PBEsol predicts that HfRuP (space group P-62m) (-3% biaxial strain in the (11-20) plane) has a N(E) within ~0.2 eV of E_F of 0.557 states/eV per atom and an average of the two in-plane principal stresses (tension taken as positive) of -13.34 GPa.
r²SCAN predicts that C54 TiSi2 (space group Fddd) has a N(E) within ~0.2 eV of E_F of 0.351 states/eV per atom.
optB86b-vdW predicts that HfZrSi4 (space group F222, no. 22) has a N(E) within ~0.2 eV of E_F of 0.317 states/eV per atom.
AM05 predicts that Ti3VSi2Ge2 (space group Pmmm, no. 47) (8 GPa) has a N(E) within ~0.2 eV of E_F of 0.642 states/eV per atom.
PBE+D3(BJ) gives Zn4AsI5 (space group I4/mmm, no. 139) (remark: doubtful) a N(E) within ~0.2 eV of E_F of 0.219 states/eV per atom.
WC gives HfTiN2 (space group P-6m2, no. 187) a N(E) within ~0.2 eV of E_F of 0.615 states/eV per atom, an average electron speed at the Fermi level of 2.917 10⁵ m/s, a near-E_F spin polarization of 13.93 % and a largest atomic spin magnetic moment of 0.483 μB.
rev-vdW-DF2 predicts that InAlPBr (space group P4mm) has a N(E) within ~0.2 eV of E_F of 0.376 states/eV per atom and an average electron speed at the Fermi level of 4.554 10⁵ m/s.
LDA gives NbSiC2 (space group P3m1, no. 156) a N(E) within ~0.2 eV of E_F of 0.269 states/eV per atom.
As measured, VC (Fm-3m) has a shear modulus of 163 GPa (polycrystal, 298 K) and a Young's modulus of 431 GPa (cubic face-centered). PBE predicts that rocksalt vanadium carbide has a N(E) within ~0.2 eV of E_F of 0.571 states/eV per atom, an average electron speed at the Fermi level of 4.613 10⁵ m/s, a Hill-averaged shear modulus G_H of 215.0 GPa, an E_Hill of 522.7 GPa, a single-crystal elastic constant C11 of 645.4 GPa and a single-crystal elastic constant C12 of 136.9 GPa.
LDA predicts that In2GaSb3 (space group P3m1) (remark: doubtful) has a N(E) within ~0.2 eV of E_F of 0.029 states/eV per atom.
r²SCAN gives CrHfN2 (space group P4/mmm) a N(E) within ~0.2 eV of E_F of 0.310 states/eV per atom, an average electron speed at the Fermi level of 6.133 10⁵ m/s, a near-E_F spin polarization of 38.61 %, a Hill-averaged shear modulus G_H of 170.8 GPa, an E_Hill of 417.1 GPa and a single-crystal elastic constant C11 of 489.1 GPa.
PBEsol predicts that ZrTaN2 (space group R-3m, no. 166) (6 GPa) has a N(E) within ~0.2 eV of E_F of 0.342 states/eV per atom and an average electron speed at the Fermi level of 9.659 10⁵ m/s.
PBE predicts that InB2AsBi2 (space group Cm, no. 8) has a N(E) within ~0.2 eV of E_F of 0.348 states/eV per atom.
PBE gives ZrRuSi (space group P-62m, no. 189) (biaxial ε_∥ = +3%, (11-20) plane) a N(E) within ~0.2 eV of E_F of 0.466 states/eV per atom, an E_strained − E_unstrained of 28.83 meV/atom and an average of the two in-plane principal stresses (tension taken as positive) of 8.997 GPa.
PBE predicts that Ga2PSb (space group R3m, no. 160) (remark: doubtful) has a N(E) within ~0.2 eV of E_F of 0.048 states/eV per atom.
PBE predicts that Ni4GeSi3 (space group Pm, no. 6) (+0.8% axial strain in the [001] direction) has a N(E) within ~0.2 eV of E_F of 0.311 states/eV per atom, an E_strained − E_unstrained of 0.362 meV/atom and a uniaxial stress (+ tensile, − compressive) of 0.823 GPa.